DFT results

formula, symmetry, theory, result
Rb3GdI6, "C2, No. 5", r²SCAN+rVV10 shifted to the HSE06 gap, static refractive index n(0) 1.71; ion-clamped dielectric constant 2.92; real part of the complex refractive index at 589 nm 1.74; zero-frequency electronic birefringence Δn(0) 0.008; birefringence value (Δn) at λ = 589 nm 0.009; Abbe value 29
KUTaO6, "Imma, No. 74", r²SCAN shifted to the HSE06 gap, static refractive index n(0) 1.96; ion-clamped dielectric constant 3.84; real part of the complex refractive index at 589 nm 2.02; zero-frequency electronic birefringence Δn(0) 0.023; birefringence value (Δn) at λ = 589 nm 0.026; Abbe value 22
Rb2OsCl6, "I4/mmm, No. 139", r²SCAN+rVV10 shifted to the HSE06 gap, static refractive index n(0) 1.91; ion-clamped dielectric constant 3.66; real part of the complex refractive index at 589 nm 2.03; zero-frequency electronic birefringence Δn(0) 0.079; birefringence value (Δn) at λ = 589 nm 0.145; direct-transition absorption onset at α = 1 × 10⁴ cm⁻¹ 2.81 eV
Na3NbF7, "Cm, No. 8", r²SCAN shifted to the HSE06 gap, static refractive index n(0) 1.44; ion-clamped dielectric constant 2.08; real part of the complex refractive index at 589 nm 1.46; zero-frequency electronic birefringence Δn(0) 0.015; birefringence value (Δn) at λ = 589 nm 0.026; direct-transition absorption onset at α = 1 × 10⁴ cm⁻¹ 2.30 eV